We ran RPBE on rescaled rev-vdW-DF2 geometries on W_Ni in NiSi(111) (Ni/Si-terminated, site depth 1.7 Å) (indices refer to a cell with b < a < c) (remark: the same calculation in rev-vdW-DF2 missed its lab check on pure metals) and found that its substitution energy (W taken from solid W, Ni returned to ferromagnetic solid Ni) is 1.70 eV and its segregation energy (from the like site 4.0 Å deep, negative if this site is favored) is -0.08 eV.
When substitutional Al on the Ta site in amorphous Ta39Al14N47 (mean value over the sites sampled) is calculated with RPBE on r2SCAN geometries (remark: not checked against measurements; a learned potential made the glass), the substitution energy (against bulk Al and bulk Ta) is 0.76 eV.